[HSE] GaN, Mn-Be pair (Mn(Ga)–Be(i)), charge +1, spin 5/2, about Cs symmetry, nucleus: Ga with 4 N at 1.91 to 1.97 Å, 3.21 Å from the atom with the most spin: quadrupole coupling eQVzz/h of ⁶⁹Ga = 7.88 MHz, field-gradient asymmetry η = 0.84, net spin on the atom (in its Voronoi cell) = 0.009 electrons, net s spin on the atom (in its PAW sphere) = 0.003 electrons, net p spin on the atom (in its PAW sphere) = 0.004 electrons, net d spin on the atom (in its PAW sphere) = 0.003 electrons